When RhTi2 (phase not stated) is measured, the band gap is 0 eV (a metal, no gap). With r²SCAN, we obtain for RhTi2 (space group Cmcm, orthorhombic) a calculated energy band gap of 0.00 eV.
Calculations on CuGaSn (space group R-3m, rhombohedral) with HSE06 yield a calculated energy band gap of 0.00 eV.
Calculations on CsF5Pb (space group Imma, orthorhombic) with HSE06 yield a calculated energy band gap of 4.91 eV.
Calculations on NO3Sr2Tc (space group Cmcm, orthorhombic) with HSE06 yield a calculated energy band gap of 1.02 eV.
Calculations on Li2PuZr2Se6 (space group C2/m) with r²SCAN yield a calculated energy band gap of 0.00 eV.
With HSE06, we obtain for CdCo2Se4 (space group Fd-3m, cubic) a calculated energy band gap of 1.02 eV.
With HSE06, we obtain for ILa3O8 (space group Cmcm, orthorhombic) a calculated energy band gap of 4.25 eV.
Calculations on F5GaSr (space group C2/c, monoclinic) with HSE06 yield a calculated energy band gap of 8.35 eV.
Calculations on CrLi2S6Ti2 (space group C2/m, monoclinic) with HSE06 yield a calculated energy band gap of 1.09 eV.
Calculations on KNpGeO5 (space group C2/c) with HSE06 yield a calculated energy band gap of 3.30 eV.
Calculations on HgMo6S8 (space group R-3, rhombohedral) with HSE06 yield a calculated energy band gap of 0.00 eV.
With HSE06, we obtain for Zr2Br3Cl (space group Pmn21) a calculated energy band gap of 1.03 eV.
Calculations on Ga3N8Sr8 (space group C2/m, monoclinic) with HSE06 yield a calculated energy band gap of 0.00 eV.
With r²SCAN, we obtain for Cu8In3Zr (space group P3m1, trigonal) a calculated energy band gap of 0.00 eV.
Calculations on O12PuRb2U3 (space group R-3m, rhombohedral) with r²SCAN yield a calculated energy band gap of 1.10 eV.
With r²SCAN, we obtain for YZn13 (space group Fm-3c, cubic) a calculated energy band gap of 0.00 eV.
Calculations on O8OsRaSr2 (space group P2/m, monoclinic) with HSE06 yield a calculated energy band gap of 1.18 eV.
Calculations on AuPdSbSn (space group P3m1, trigonal) with HSE06 yield a calculated energy band gap of 0.00 eV.
Calculations on Ba2MgSb2 (space group Ibam, orthorhombic) with r2SCAN+rVV10 yield a calculated energy band gap of 0.91 eV.
With HSE06, we obtain for K2CaVF6 (space group Fm-3m) a calculated energy band gap of 3.04 eV.
With HSE06, we obtain for CsTiCl3 (space group C2/m) a calculated energy band gap of 2.48 eV.
Calculations on Cl4CoRa (space group I41/amd, tetragonal) with HSE06 yield a calculated energy band gap of 4.79 eV.
Calculations on C13H11ClF3NO2 (space group P-1, triclinic) with HSE06 yield a calculated energy band gap of 4.20 eV.
With r2SCAN+rVV10, we obtain for Br2PbSe6 (space group C2/m, monoclinic) a calculated energy band gap of 1.39 eV.